Q: What does r2SCAN meta-GGA give for Be3Mg3Se4Te2 in P3m1?
A: The calculated band gap is 1.85 eV.